DFT results

We ran HSE06 on Si_{La}-Sr_{La} in hexagonal La2O3 (No. 164) (charge +1, spin 1/2, about C1 symmetry, nucleus: La with 7 O at 2.33 to 2.69 Å, 2.61 Å from the atom with the most spin) (remark: a lower, rearranged state exists; the isotropic part lacks core polarization) and found that its principal ¹³⁹La hyperfine coupling of smallest magnitude is -19.5 MHz, its intermediate-magnitude principal value of the ¹³⁹La hyperfine tensor is -19.6 MHz and its eigenvalue of the ¹³⁹La hyperfine interaction tensor with the largest absolute value is 72.0 MHz.

When Hf diffusion by exchange with a vacancy in cubic NiSi2 (No. 225) (at a Ni lattice site with a paired Ni vacancy, rich limits bounded by the pure elements or by spontaneously forming vacancies, no competing compounds included) is calculated with optB86b-vdW on r2SCAN geometries (remark: the same calculation in r2SCAN missed its lab check; diffusion in real samples may be far faster), the Q with thermal equilibrium vacancies (Ni-rich limit) is 3.67 eV and the Q with thermal equilibrium vacancies (Si-rich limit) is 2.69 eV.

We ran r²SCAN on an O atom (bonded to 3 Ga; 2.84 Å from the defect) at interstitial H (charge -1; as a hydroxyl; nearest metals Ga at 2.5 Å, Ga at 2.8 Å, Ga at 2.8 Å, Ga at 2.8 Å and Zn at 3.2 Å) in a-GaZnO (Ga:Zn = 5:1) (remark: such values missed their lab check; a learned potential made the glass; metals trap two of the electrons) and found that its ¹⁷O quadrupolar coupling constant C_Q is 5.53 MHz and its electric field gradient asymmetry parameter is 0.25.

We ran LAK ΔSCF on r2SCAN geometries on an O atom (of a hydroxyl; neighbours In at 2.12 Å (which has 6 O), In at 2.17 Å (6 O), In at 2.34 Å (6 O); H at 0.998 Å; 1.0 Å from the defect) at interstitial H (charge +1; as a hydroxyl; nearest metals In at 2.4 Å, In at 2.4 Å, In at 2.7 Å, Ga at 2.7 Å and Ga at 2.9 Å) in amorphous In-Ga oxide (In:Ga = 2:1) (remark: a learned potential made the glass; without the cell's charged background, about 0.2 eV higher per unit of positive charge) and found that its core-electron binding energy shift ΔCEBE of O 1s from the O mean in the defect-free film is 1.54 eV.